Crystal	Space group	Functional	E_mix (ref. Ga2Se3 and Ga2Te3, both Cc) [meV/atom]
Ga4Te3Se3	P1	OFR2	4.722